{"compound": "Cs1 Lu1 O2", "space_group": "P6₃/mmc, No. 194", "method": "r2SCAN", "volume [Å³/atom]": 17.6}